## HfZrTi4N6 [C2/m, No. 12], C-on-N substitution (next to 1 Hf, 3 Ti and 2 Zr), 8.33% C
r²SCAN results
electronic DOS in a window of about ±0.4 eV centered on the Fermi energy: 0.366 states/eV per atom

## Si2CGe [P-4m2, No. 115], neutral antisite Si on the C sublattice, 32-atom cell
GFN1-xTB (tight binding) results
electronic DOS in a window of about ±0.4 eV centered on the Fermi energy: 0.139 states/eV per atom

## Nb2S3Te [Pmn21]
vdW-DF-cx results
electronic DOS in a window of about ±0.4 eV centered on the Fermi energy: 0.666 states/eV per atom

## ordered SnS1.25Te0.25Se0.5 [Cm, No. 8]
r2SCAN+D3(BJ)-ATM results
electronic DOS in a window of about ±0.4 eV centered on the Fermi energy: 0.079 states/eV per atom